A thin film exposing the (010) face of Fe3Co (approx. thickness: 8 Å, orientation: {110} (parent cubic basis), substitution: Cu for outermost Co) was studied in PBE, where its magnetization M equals 2.17 Bohr magnetons per atom.
the MnFeNi2 (110) surface in Pmmm (t_film = 6.0 Å) was studied in LDA (remark: not the ground state), where its magnetization M equals 1.72 Bohr magnetons per atom.
the MnSn2 (101) surface in I4/mcm (t_film = 10.3 Å) was studied in PBEsol, where its magnetization M equals 0.78 Bohr magnetons per atom.
the KMnP (100) surface in P4/nmm (t_film = 3.8 Å) was studied in PBE (remark: not the ground state), where its magnetization M equals 1.08 Bohr magnetons per atom.
the PdNi3 (110) surface in Pmmm (t_film = 8.3 Å) was studied in LDA, where its magnetization M equals 0.58 Bohr magnetons per atom.
Within LAK, BiAsFeAlO6 in R3 is found to have a magnetization M of 0.50 Bohr magnetons per atom.
Within PBEsol, a free-standing 2D crystal of Ge2MoSiO6 is found to have a magnetization M of 0.20 Bohr magnetons per atom.
Within r2SCAN, the NiFe (001) surface in C2/m (t_film = 12.8 Å) is found to have a magnetization M of 1.80 Bohr magnetons per atom.
Within LDA, the MnFe2Si (110) surface in Fm-3m (t_film = 5.8 Å) is found to have a magnetization M of 0.52 Bohr magnetons per atom.
The (11-20) surface of NiP2O6 in P-31m (9.0 Å film) was studied in LDA+U (remark: not the ground state), where its magnetization M equals 0.22 Bohr magnetons per atom.
Within rev-vdW-DF2, scacchite (MnCl2) in R-3m (remark: not the ground state) is found to have a magnetization M of 1.67 Bohr magnetons per atom.
Within HSE03, MgMnMo2N4 in P-3m1 is found to have a magnetization M of 0.60 Bohr magnetons per atom.
Within PBE, the (110) surface of VMnN in I41md (7.0 Å film) is found to have a magnetization M of 0.54 Bohr magnetons per atom.
Pb2FeTaO6 in Fm-3m was studied in r2SCAN (remark: not the ground state), where its magnetization M equals 0.50 Bohr magnetons per atom.
Within PBE, the Li2MnCoAs2 (001) surface in P-4m2 (t_film = 12.5 Å) (remark: doubtful) is found to have a magnetization M of 0.22 Bohr magnetons per atom.
ordered FeSe0.5Te0.5 in P-6m2 was studied in PBE, where its magnetization M equals 1.21 Bohr magnetons per atom.